gas-phase dissociative ionization e⁻ + Zn(dmp)2 → Zn(dmp)⁺ + dmp + 2 e⁻, dmp: 3-dimethylaminopropyl by PBE0-D3(BJ)//ωB97X-D3(BJ) (remark: not checked against measurements) -> 0 K thermochemical threshold energy 8.84 eV
gas-phase dissociative electron attachment e⁻ + Hf(allyl)(NMe2)3 → Hf(NMe2)3 + allyl⁻ by B2GP-PLYP-D3(BJ)//ωB97X-D3(BJ) (remark: not checked against measurements) -> 0 K thermochemical threshold energy 2.59 eV